Computed values

| Compound | Symmetry | System | Method | Remark | Result |
|---|---|---|---|---|---|
| α-Ga2O3 (R-3c) with W at 6.25% of the Ga positions and a dopant density of 2.6 × 10²¹ /cm³ | - | neutral dopants on a regular lattice, r2SCAN cell of the dopant-free crystal, SOC off | TASK on r²SCAN geometries | not checked against measurements | net magnetisation per impurity atom 3 μB; magnetisation projected onto the W atom 2.40 μB; moment carried by the atoms neighbouring tungsten 0.02 μB |
| IrAl (CsCl prototype), Σ3 (112)[1-10] symmetric tilt grain boundary, Ta on Ir site | - | solute swapped for an Ir atom 1.4 Å from the plane of the boundary, one per 0.88 nm² of boundary area | r²SCAN | not checked against measurements | energy of the segregated solute minus that of the solute on a substitutional site in bulk IrAl -0.56 eV |
| O vacancy in amorphous In–Ga–Sn–O with a cation ratio In:Ga:Sn of 4:1:1 | - | EF − E_CBM = 0, Δμ = 0 with respect to ½O2 | HSE06 (relaxed in HSE06) | a learned potential made the glass; not checked against measurements; some of its traps are shallow in r2SCAN, and may ionise in a larger cell | SD of E_form over sites (charge state 0) 0.46 eV |
| gas-phase dissociative ionization e⁻ + AsH(NEtMe)2 → As(NEtMe)2⁺ + H + 2 e⁻ | - | - | B2GP-PLYP-D3(BJ)//ωB97X-D3(BJ) | not checked against measurements | thermochemical threshold at 0 K 8.37 eV |
| hexagonal La2O3 | No. 164 | substitutional Zn on the La site (Zn(La)), charge +1, spin 1, about Cs symmetry, nucleus: La with 7 O at 2.34 to 2.79 Å, 2.79 Å from the atom with the most spin, mean of 2 alike | HSE | a lower, rearranged state exists | net unpaired spin inside the atomic Voronoi polyhedron -0.005 electrons; Np↑ − Np↓ in the atom's PAW sphere -0.001 electrons; d contribution to the site's PAW-sphere spin magnetisation -0.002 electrons |
| fluorinated m-HfO2(001), 7.6 bridging F nm⁻², after an uptake of 3.8 HF nm⁻² | - | removal of one surface atom as H2O(g), lateral cell area of 1.05 nm² | RPBE//r²SCAN+rVV10 | not checked against measurements; an upper bound; the starting surface has a lower form | E_rem, lowest value among the sites found, any ligands sourced from the surface 1.06 eV |
| wurtzite GaN | P63mc | interstitial N next to interstitial N, charge +1, C1 symmetry, local vibrational mode: the 3rd highest of 7, shared by the defect's N and N | HSE06 at r²SCAN's lattice | - | harmonic vibrational wavenumber 1143 cm-1 |
| aqueous oxidation of the Si-Sb bond of SiH2(OH)-SbH2 (a cluster model of antimony-doped silicon) by ClO⁻ | - | concerted oxidation with 3 additional explicit waters, etchant concentration 1 mol L⁻¹ | LC-ωPBE-D3(BJ)/SMD//B3LYP-D4 | this method missed its lab check; the change with temperature is unreliable; only the oxidant's O transfer was searched, and its Cl transfer may be much faster | log10(k_Eyring/s⁻¹) per bond at 80 °C with 1 mol/L etchant 4.9 |
| a free-standing (101) film of 8 cation layers cut from polar orthorhombic (Pca21) Hf0.5Zr0.5O2 | - | polar axis c, Hf and Zr in alternate planes, 1×2 cell, with 1 × (O²⁻ added on the positive face and O²⁻ taken off on the negative face) per 74 Å² cell | r²SCAN+rVV10 | not checked against measurements | mean Bader charge of the cations in cation layer 1 from the face the polarization points toward 2.57 e; mean Bader charge of the cations in cation layer 2 from the face the polarization points toward 2.65 e; mean Bader charge of the cations in cation layer 3 from the face the polarization points toward 2.66 e; mean Bader charge of the cations in cation layer 4 from the face the polarization points toward 2.67 e; mean Bader charge of the cations in cation layer 5 from the face the polarization points toward 2.67 e; mean Bader charge of the cations in cation layer 6 from the face the polarization points toward 2.67 e |
| gas-phase dissociation CrCp(CO)2(NO) → CrCp(CO)(NO) + CO | - | - | ωB97M-V//ωB97X-D3(BJ) | not checked against measurements; far from the other functionals; the double hybrid and the other functionals disagree; spin-contaminated | D_0 1.13 eV |
| gas-phase dissociative ionization e⁻ + Hf(NiPr2)(OMe)3 → Hf(OMe)3⁺ + NiPr2 + 2 e⁻ | - | - | r²SCAN-D4//ωB97X-D3(BJ) | not checked against measurements | thermochemical threshold at 0 K 9.69 eV |
| CaO | No. 225 | pure shear stress on the (110) plane in the [1-10] direction | r²SCAN | past the first instability in r2SCAN | strain perpendicular to the slip plane at a shear strain of 14% 2.3 %; strain perpendicular to the slip plane at a shear strain of 17.5% 3.5 %; strain perpendicular to the slip plane at a shear strain of 21% 4.9 %; strain perpendicular to the slip plane at a shear strain of 24.5% 6.4 %; strain perpendicular to the slip plane at a shear strain of 28% 8.0 %; strain perpendicular to the slip plane at a shear strain of 31.5% 9.6 % |
| aqueous reaction HF + H10F2N4Si4 (SMILES F[Si]1(F)N[SiH2]N[SiH2]N[SiH2]N1) → SiF3(NHSiH2NHSiH2NHSiH2NH2) | - | 1 molar in pure water, molecules treated as undissociated, explicit solvent omitted | r²SCAN-D4/SMD//B3LYP-D4 | checked against only a few measurements; the continuum hydrates HF too weakly | reaction Gibbs energy ΔrG at 25 °C -39.2 kJ mol⁻¹ |
| a-InZnO (In:Zn = 5:1) | - | O atom (bonded to 3 In; 3.75 Å from the defect) at an O vacancy holding two H (charge +2; as one H on metal and a hydroxyl; the missing O was bonded to 3 In; nearest metals In at 1.9 Å, In at 2.2 Å, In at 2.7 Å, In at 3.1 Å and In at 3.3 Å) | r²SCAN | such values missed their lab check; a learned potential made the glass | ¹⁷O C_Q 4.84 MHz; ηQ 0.46 |
| Al_Cd-doped wurtzite CdS (P63mc, 1.39% of Cd sites, 2.8×10²⁰ cm⁻³) | - | periodically arranged neutral impurities, cell dimensions from r2SCAN+rVV10 for the undoped crystal, no spin-orbit interaction | r²SCAN | the same calculation in HSE06 missed its lab check | computed band gap change of the undoped host at the same electron concentration in a jellium background -0.008 eV; increase in the absorption threshold energy on adding the same number of electrons to the undoped host in jellium 0.762 eV; optical effective mass of the undoped host with the same number of electrons added in a jellium background 0.304 m0; unscreened plasma frequency of the undoped host with the same number of electrons in a jellium background 1.12 eV |
| individual phosphorus atom on otherwise adsorbate-free W2N(001) with a tetragonal β-Mo2N-type lattice | - | - | transition-state theory on r²SCAN+rVV10 with rev-vdW-DF2's prefactor | this method missed its lab check on barriers; a lower route may have been missed; the slab's magnetism may be an artefact; the surface is metastable, as it has a lower form | jump rate per path in the next-easiest direction after the easiest at 25 °C 5.1e-27 s⁻¹; jump rate per path in the next-easiest direction after the easiest at 100 °C 3.6e-19 s⁻¹; jump rate per path in the next-easiest direction after the easiest at 250 °C 3.1e-10 s⁻¹; jump rate per path in the next-easiest direction after the easiest at 400 °C 2.8e-05 s⁻¹ |
| polar orthorhombic (Pca21) HfO2 with Al on 12.5% of the cation sites and compensating vacancies on 3.12% of the O sites | - | (111) film with εxx = εyy = -2% in the film plane, one Hf28Al4O62 SQS supercell, all polar units switched together via the tetragonal phase | r²SCAN+rVV10 | a more distorted form of the stress-free polar phase is lower; the tetragonal structure is distorted | volume per cation site (TS) 32.38 Å³; computed band gap (at the transition state) 4.56 eV |
| GaP (F-43m) at 6.25% Si occupancy of the Ga site (1.5×10²¹ Si atoms per cm³) | - | neutral dopants on a regular lattice, r2SCAN cell of the dopant-free crystal, SOC off | TASK on r²SCAN geometries | the same calculation in HSE06 missed its lab check; the sampled k-points may miss some valleys | EF − E_VBM 2.582 eV; electron optical effective mass 0.401 m0; unscreened plasma frequency 2.30 eV |
| interstitial O near the interface of Al2O3 on Ge(001) | - | 0.6 Å into the Ge from interface 2, the lower (001) face of Ge against Al2O3, bonded to 2 Ge at charge 0, bonded to 1 Al + 2 Ge at charge -2 | r²SCAN | one site in one model; one charge is only metastable; not converged with the cell's size; the same calculation in HSE06 missed its lab check | 0/-2 trap level above the germanium valence band edge 0.48 eV |
| Mg substituting for W in amorphous W50Si20N30 | - | mean of the per-site values | PBEsol on r²SCAN geometries | not checked against measurements; a learned potential made the glass; only 2 sites gave a value; sites were chosen for an easy hop of the host's atom | defect-pair binding energy with a neighbouring V_W (positive: attractive, negative: repulsive) 0.31 eV; activation energy offset from tungsten self-diffusion by vacancy hopping (migration energy difference minus vacancy binding energy) -1.94 eV |
| 4H-CSi | - | O in an interstitial position next to substitutional Sc on the Si site (O(i)–Sc(Si)), 4H polytype, charge +1, spin 1, on the quasi-cubic site of Si, about C1 symmetry, nucleus: O with 1 C at 1.37 Å, 1 Si at 1.68 Å and 1 Sc at 2.03 Å, part of the defect, 1.37 Å from the atom with the most spin | r²SCAN on HSE06 geometries | the ground state is unsure; in a test radical the isotropic part was over 25% off the all-electron value | ¹⁷O hyperfine coupling (Axx + Ayy + Azz)/3 -11.8 MHz; ¹⁷O dipolar hyperfine coupling T (A∥ = a_iso + 2T) -5.51 MHz |
| one N atom replacing one O atom in amorphous Ga-Zn oxide (Ga:Zn atomic ratio 1:1) | - | mean across sites, EF at CBM, reservoirs ½N2 and ½O2 | r²SCAN | a learned potential made the glass; not checked against measurements, and a related check on crystals missed; a single hole may be bound too weakly | formation energy in charge state 0 4.48 eV |
| amorphous InGaZnO4 of low density (5.24 g/cm³) | - | Zn atom (neighbours O at 1.96, 1.98 and 2.03 Å; H at 1.65 Å; nearest metal In at 3.13 Å; 1.65 Å from the defect) at an O vacancy holding one H (charge -1; as H on metal; the missing O was bonded to 2 In and 1 Zn; nearest metals In at 1.5 Å, In at 1.8 Å, Zn at 2.1 Å, Ga at 3.3 Å and Zn at 3.5 Å) | HSE06 ΔSCF on r²SCAN geometries | not checked against measurements; a learned potential made the glass; it may ionize in a larger cell; metals trap two of the electrons, and in HSE06 such forms are almost never as stable as charge +1; without the cell's charged background, about 0.2 eV higher per unit of positive charge | Zn 2p chemical shift in binding energy, referenced to the average of all Zn sites in the defect-free film -0.27 eV |
| In-Ga-Zn oxide (amorphous, 3:1:1 metal atomic ratio) | - | O atom (bonded to 4 In; 3.06 Å from the defect) at interstitial H (charge -1; as a hydroxyl; nearest metals Ga at 2.5 Å, In at 2.6 Å, In at 2.6 Å, Ga at 2.6 Å and In at 3.1 Å) | LAK on r²SCAN geometries | such values missed their lab check; a learned potential made the glass; metals trap two of the electrons, and in HSE06 such forms are almost never as stable as charge +1 | ¹⁷O C_Q 1.40 MHz |
| polar orthorhombic (Pca21) HfO2 with Gd on 6.25% of the cation sites and compensating vacancies on 1.56% of the O sites | - | on a (001) polar-phase template at -1% epitaxial strain, in its own energetically favored orientation, one Hf30Gd2O63 quasirandom configuration | r²SCAN | not checked against measurements | energy above the polar Pca2_1 film 0.0 meV per formula unit |
| In-Ga-Zn oxide (amorphous, 2:1:3 metal atomic ratio) | - | O atom (neighbours Ga at 1.84 Å (which has 4 O), In at 2.01 Å (4 O), In at 2.31 Å (6 O)), pristine, quenched model 6 | LAK ΔSCF on r²SCAN geometries | not checked against measurements; a learned potential made the glass | O 1s chemical shift in binding energy, referenced to the average of all O sites in the defect-free film 0.15 eV |
| amorphous Al2O3 surface at a coverage of 7.2 F atoms per nm² | - | surface F atom (bonded to 2 Al; level with the adsorbate-free surface's top heavy atom) beside reacted SiHCl3 (split into Cl2HSi (on O) and Cl (on Al)), 0.90 nm⁻² coverage | HSE06 ΔSCF on r²SCAN+rVV10 geometries | its lab check passed, but had no case like this; one small patch, and a learned potential made the glass; the surface is metastable, as it has a lower form; other products may be lower | EB(F 1s) (adsorbate-free surface E_vac = 0, calibrated to one experimental line) 692.46 eV |
| 2H-MoS2 (space group P63/mmc) with O replacing 2.08% of the S atoms (7.7×10²⁰ cm⁻³) | - | layered bulk, neutral dopants in a periodic supercell, undoped r2SCAN+rVV10 lattice parameters, without SOC | HSE06 on r²SCAN+rVV10 geometries | not checked against measurements | energy of the K conduction-band valley above the conduction-band minimum (undoped host) 0.001 eV; doping-induced change in the separation of the K conduction valley from the CB minimum -0.080 eV |
| gas-phase oxidative addition TaHCp2 + SiH4 → TaH2(SiH3)Cp2 | - | - | PBE0-D3(BJ)//ωB97X-D3(BJ) | the same calculation in ωB97M-V missed its lab check on activation energies; one step's saddle wasn't found in DFT; strong spin-orbit coupling is left out | enthalpy of the activated complex at 298 K relative to the separated-reactant asymptote (triplet route, elementary step 1 of 2) 71.6 kJ mol⁻¹ |
| reaction HI* → H* + I* on Mo(110) precovered with 2.3 acac per nm² | - | 1.75 nm² cell, acac: acetylacetonate | optB88-vdW//rev-vdW-DF2 | the same calculation in rev-vdW-DF2 missed its lab check on clean surfaces' barriers; the layer rearranges into a higher form than its reference, and a lower one may exist; the layer has a lower arrangement that the search missed; the saddle is mainly another motion than the bond's breaking | transition-state energy relative to the separately adsorbed products 3.16 eV |
| a-GaZnO (Ga:Zn = 1:2) | - | O atom (bonded to 1 Ga and 3 Zn; to 1 Ga and 2 Zn without the defect; 2.70 Å from the defect) at an O vacancy holding two H (charge 0; as two H on metals; the missing O was bonded to 2 Ga and 1 Zn; nearest metals Zn at 1.7 Å, Ga at 2.3 Å, Ga at 2.3 Å, Zn at 3.4 Å and Ga at 3.4 Å) | r²SCAN | such values missed their lab check; a learned potential made the glass | ¹⁷O C_Q 2.04 MHz; ηQ 0.74 |
| bare W(110) | - | band of the antisymmetric Mo-Cl stretch of Cl bonded to Mo and W (one mode per cell) at the reacting site after the step MoCl5 → MoCl4* + Cl*, 1.1 nm² cell | rev-vdW-DF2 | the product may have lower forms | ⟨d⟩ of the stretching bonds 2.439 Å |